We ran DFT-PBEsol on the (101) face of tetragonal EuRu$_{2}$As$_{2}$ (europium ruthenium arsenide) (I4/mmm) (film 3.9 angstroms in thickness) and found that its density of states within about 0.2 eV of the Fermi level is 1.315 states/eV per atom, its spin polarisation near the Fermi level is 48.27 % and its largest spin moment on one atom is 6.780 μB. When a $\mathrm{Zr_{W}}$ center (site 2 of 2) in monoclinic W$_{2}$TiMoSe$_{8}$ (tungsten titanium molybdenum selenide) (Cm) (1 out of 4) is calculated with PET-MAD-S 1.6 (machine-learned potential) (remark: doubtful: it includes the strain energy of another functional's geometry), the substitution energy is -1.91 eV. We ran DFT-r2SCAN on the (10$\bar{1}$0) face of hexagonal YbNiAl intermetallic (P$\bar{6}$2m) (film 5.7 angstroms in thickness) and found that its work function is 2.95 eV. We ran DFT-PBEsol on a neutral $\mathrm{Vac_{Al}}$ center in triclinic Ba$_{2}$SrAl$_{2}$As$_{4}$ (barium strontium aluminum arsenide) (P$\bar{1}$) (36-atom supercell) and found that its calculated widest gap near the Fermi level is 0.406 eV and its calculated gap between filled and empty levels is 0.000 eV. We ran TM on a $\mathrm{Cu_{Pd}}$ center in cubic HfCoPdIn intermetallic (F$\bar{4}$3m) (1 out of 8) and found that its density of states within about 0.4 eV of the Fermi level is 0.509 states/eV per atom, its net spin moment of the cell is 11.83 μB and its largest spin moment on one atom is 1.428 μB. When a neutral $\mathrm{Te_{Zn}}$ center (site 2 of 5) in monoclinic ordered ZnS$_{0.6}$Te$_{0.4}$ (Cm) (30-site supercell, all Δμ = 0 relative to the elemental phases) is calculated with GAM (remark: doubtful: it includes the strain energy of another functional's geometry), the defect formation energy is 3.33 eV. We ran r2SCAN0 on a $\mathrm{Ni_{Sb}}$ center in rhombohedral Sb$_{2}$Te$_{3}$ (R$\bar{3}$m) (1 out of 14) (remark: doubtful) and found that its calculated widest gap near the Fermi level is 0.582 eV and its calculated gap between filled and empty levels is 0.582 eV. Measurements on undoped Sb2Te3 (tetradymite, R-3m) find a band gap of 0.3 eV (298 K). When tetragonal ZrTiPdIn intermetallic (P4mm) is calculated with DFT-HSE06 (remark: doubtful: it includes the strain energy of another functional's geometry), the energy of formation is -0.43 eV/atom. We ran DFT-HSE06 on the (010) surface of ZrPtGe (Pnma) (5.9 Å film) and found that its density of states within about 0.2 eV of the Fermi level is 0.545 states/eV per atom. We ran PET-OMat-S (machine-learned potential) on trigonal Bi$_{3}$Sc$_{9}$CN$_{2}$ (P$\bar{3}$m1) and found that its bulk modulus is 93 GPa. When a neutral $\mathrm{Vac_{As}}$ center (site 1 of 3) in orthorhombic Ga$_{7}$As$_{5}$Sb$_{2}$ (Imm2) (28-atom supercell) is calculated with DFT-PBEsol, the calculated gap between filled and empty levels is 0.000 eV. We ran DFT-r2SCAN on a $\mathrm{Ni_{Pt}}$ center (site 1 of 4) in tetragonal Pt$_{9}$Zn$_{2}$Sn intermetallic (P4/mmm) (1 out of 18) and found that its density of states within about 0.4 eV of the Fermi level is 0.697 states/eV per atom. We ran rVV10 on an atomically thin sheet of monoclinic Ge$_{4}$SSe$_{2}$Te (Pm) (3 ML) (remark: doubtful) and found that its ionization energy is 4.51 eV. We ran DFT-r2SCAN on orthorhombic LuPd$_{2}$Si (lutetium palladium silicide) (Pnma) and found that its density of states within about 0.4 eV of the Fermi level is 0.355 states/eV per atom. We ran DFT-HSE06 on RbMnCl3 (P4/mbm) (remark: not the ground state) and found that its largest spin moment on one atom is 4.510 μB. Experiment gives RbMnCl3 (phase not stated) an ordered moment of 4.2 μB (for Mn, 4.2 K, from (102) magnetic line, neutron diffraction). When a $\mathrm{Ti_{Si}}$ center in ilmenite-type ZnSiO$_{3}$ (R$\bar{3}$) (1 out of 8) is calculated with MVS, the calculated widest gap near the Fermi level is 3.874 eV and the calculated gap between filled and empty levels is 3.874 eV. We ran DFT-r2SCAN on the (100) face of tetragonal La$_{2}$FeAlO$_{6}$ (lanthanum iron aluminum oxide) (I4/m) (film 10.8 angstroms in thickness) (remark: not the ground state) and found that its ionization energy is 5.36 eV. When a neutral Ti interstitial in Ti3SiO8 (Cm) (36-atom cell, from the pure elements) is calculated with r2SCAN+D3(BJ) (remark: doubtful: it includes the strain energy of another functional's geometry), the defect formation energy is -0.63 eV. We ran DFT-r2SCAN on a neutral As vacancy (site 2 of 2) in Ga2Al2As3Sb (Cmm2) (32-atom cell) and found that its mean outward shift of the defect site's first shell of neighbours is -0.291 Å and its largest shift of a host atom is 0.542 Å. We ran DFT-PBEsol on the (110) surface of LaOH (F-43m) (9.9 Å film) and found that its ionization energy is 4.22 eV. We ran DFT-PBEsol on In substituting for Ge (site 3 of 3) in Y2Pt3AlGe4 (P-4m2) (1 in 16) (remark: doubtful) and found that its density of states within about 0.4 eV of the Fermi level is 0.318 states/eV per atom. We ran DFT-HSE06 on monoclinic Sr$_{2}$Ca$_{2}$Mg$_{2}$P$_{2}$BiSb (Cm) and found that its mean distance from Sb to its 8 nearest neighbours is 3.204 Å and its mean distance from Bi to its 8 nearest neighbours is 3.234 Å. When the (11$\bar{2}$0) face of rhombohedral In$_{4}$CdSb$_{4}$S (R3m) (film 9.1 angstroms in thickness) is calculated with DFT-r2SCAN, the electron affinity is 3.75 eV. When a neutral N interstitial in PtAgBi2O6 (R3) (30-atom cell) is calculated with DFT (LDA), the density of states within about 0.4 eV of the Fermi level is 0.320 states/eV per atom.